DFT results

Compound  Symmetry  Functional  Result
Cu2AuGa2  C2/m  DFT (r2SCAN)  states at the Fermi level per eV per atom of its element (Cu 3d) 0.097; states at the Fermi level per eV per atom of its element (Au 5d) 0.097; states at the Fermi level per eV per atom of its element (Ga 4s) 0.073; states at the Fermi level per eV per atom of its element (Ga 4p) 0.36
Sc2Ni2Pd  P4/mbm  DFT (r2SCAN)  width of hyperbolic range 0.00 eV; mean interband ε2 from 800 to 2500 nm 41